Simulation summary

At the HSEsol level, the (100) surface of MoAl (space group P4/nmm) (6.4 Å film) (remark: doubtful: it includes the strain energy of another functional's geometry) shows a surface energy γ of 2.95 J m⁻². According to r2SCAN+SOC, a (100)-oriented surface of CrB-type ScGa (t_film = 11.9 Å) has a surface energy γ of 1.65 J m⁻².